{"compound": "freestanding corundum-type Ga₂O₃ (α phase, R3̄c) nanosheet with (011̄2) faces and a thickness of 14 cation layers", "system": "Miller indices referred to a 5.0 × 5.0 × 13.4 Å cell, clean surface", "method": "r²SCAN+rVV10", "remark": "not checked against measurements", "mean cation Bader charge Q_B in cation layer 7 from the surface, averaged over the upper and lower faces [e]": 1.98}
{"compound": "a free-standing (011) film of 8 cation layers cut from polar orthorhombic (Pca21) Hf0.5Zr0.5O2", "system": "polar axis c, Hf and Zr in alternate planes, in-plane lattice relaxed, with areas as cut, with 1 × (OH⁻ added on the positive face and H⁺ added on the negative face) per 37 Å² cell", "method": "r²SCAN+rVV10", "remark": "not checked against measurements", "mean cation q_Bader (cation layer 7 from the +P face) [e]": 2.68, "mean cation q_Bader (cation layer 8 from the +P face) [e]": 2.62}
{"compound": "a free-standing (101) film of 8 cation layers cut from polar orthorhombic (Pca21) ZrO2", "system": "polar axis c, at +3% biaxial strain, bare", "method": "r²SCAN+rVV10", "remark": "not checked against measurements; it may have no barrier to the lower form; only metastable", "mean cation q_Bader (cation layer 7 from the +P face) [e]": 2.64, "mean cation q_Bader (cation layer 8 from the +P face) [e]": 2.59}
{"compound": "a free-standing (101) film of 8 cation layers cut from polar orthorhombic (Pca21) HfO2", "system": "polar axis c, with 1 × (O replaced by 2 F) on each face per 36 Å² cell", "method": "r²SCAN+rVV10", "remark": "not checked against measurements; it may have no barrier to the lower form; only metastable", "mean cation q_Bader (cation layer 7 from the +P face) [e]": 2.65, "mean cation q_Bader (cation layer 8 from the +P face) [e]": 2.67}